Simulation summary

According to GGA-PBEsol, Hf6Zn7 (No. 166) (remark: without LO-TO splitting) has a top optical phonon of 258 cm⁻¹.

At the r²SCAN level, NiRu7 (No. 225) (remark: without LO-TO splitting) shows a top optical phonon of 206 cm⁻¹.

At the DFT-LDA level, A15 SnV3 (remark: without LO-TO splitting) shows a top optical phonon of 269 cm⁻¹.

At the MACE-MPA-0 (machine-learned potential) level, Ag3Cu2Ni2 (No. 12) (remark: without LO-TO splitting) shows a top optical phonon of 201 cm⁻¹.